[DFT-PBEsol] Ni4SiGe3 (Pm): a-axis length = 5.249 Å, unit cell dimension b = 3.439 Å, cell parameter along the c axis = 5.678 Å, D_calc = 7.789 g/cc, average nearest-neighbor distance ⟨d_NN⟩ = 2.310 Å, conventional unit-cell parameter β = 90.03 deg
[DFT-PBEsol] tetragonal Mo2LaNaO8 (I-4, #82), under 4 GPa pressure: a-axis length = 5.243 Å, cell parameter along the c axis = 11.26 Å, D_calc = 5.168 g/cc, average nearest-neighbor distance ⟨d_NN⟩ = 1.886 Å, mean distance d_avg of the 8 nearest atoms from the Na site = 2.463 Å; vs experiment: Mo2LaNaO8 (scheelite, I41/a) at ambient pressure: density = 4.79 g/cm³ (single crystal)
[DFT-PBEsol] monoclinic AlY3O6 (Cm, #8): a-axis length = 13.20 Å, unit cell dimension b = 3.457 Å, cell parameter along the c axis = 6.097 Å, D_calc = 4.658 g/cc, average nearest-neighbor distance ⟨d_NN⟩ = 2.010 Å, conventional unit-cell parameter β = 92.96 deg
[DFT-PBEsol] monoclinic AlScGaInO6 (Cm, #8), uniaxially strained by +3% along [010]: a-axis length = 11.66 Å, unit cell dimension b = 3.194 Å, cell parameter along the c axis = 6.441 Å, D_calc = 5.105 g/cc, average nearest-neighbor distance ⟨d_NN⟩ = 1.924 Å, shortest O–neighbor distance in the first coordination shell = 1.816 Å